Computed values

HSE06 predicts that the zinc–aluminum complex (Zn_Ga–Al_Ga) in monoclinic Ga₂O₃ (charge 0, spin 1/2, on the Ga site with 4 O at a mean 1.84 Å and the Ga site with 6 O at a mean 2.00 Å, about C1 symmetry, nucleus: Ga with 4 O at 1.83 to 1.87 Å, 3.26 Å from the atom with the most spin) (remark: the isotropic part lacks core polarization) has an isotropic ⁶⁹Ga hyperfine coupling a of -23.5 MHz and an axial ⁶⁹Ga hyperfine coupling b (A∥ = a + 2b) of 0.55 MHz.
r²SCAN on HSE06 geometries gives the fluorine–scandium complex (Fᵢ–Sc_Ga) in GaN (charge 0, spin 1/2, about Cs symmetry, nucleus: Ga with 4 N at 1.94 to 1.95 Å, 4.15 Å from the atom with the most spin, mean of 2 alike) (remark: this charge is never the stable one; the isotropic part lacks core polarization; in a test radical the isotropic part was over 25% off the all-electron value) an isotropic ⁶⁹Ga hyperfine coupling a of -4.02 MHz and an axial ⁶⁹Ga hyperfine coupling b (A∥ = a + 2b) of 1.84 MHz.
HSE06 gives the vacancy–sulfur complex (V_Ga–S_P) in GaP (charge -1, spin 1/2, about Cs symmetry, nucleus: Ga with 4 P at 2.37 to 2.41 Å, 2.37 Å from the atom with the most spin, mean of 2 alike) (remark: the isotropic part lacks core polarization) an isotropic ⁶⁹Ga hyperfine coupling a of 23.9 MHz and an axial ⁶⁹Ga hyperfine coupling b (A∥ = a + 2b) of 8.66 MHz.
PBEsol on HSE06 geometries gives the vacancy–boron complex (V_As–B_Ga) in GaAs (charge 0, spin 1/2, about Cs symmetry, nucleus: Ga with 4 As at 2.45 to 2.47 Å, 3.63 Å from the atom with the most spin, mean of 3 alike) (remark: this charge is never the stable one; the isotropic part lacks core polarization) an isotropic ⁶⁹Ga hyperfine coupling a of 328 MHz and an axial ⁶⁹Ga hyperfine coupling b (A∥ = a + 2b) of 5.99 MHz.